Simulation summary

DFT (r2SCAN) run on ErPS₄ in I4₁/acd, #142 finished: electrons per atom (filled shells, Er 5d) = 1.7, electrons per atom (filled shells, P 3p) = 2.8, electrons per atom (filled shells, S 3p) = 4.6, band centre from the valence band top (filled shells, S 3p) = -2.37 eV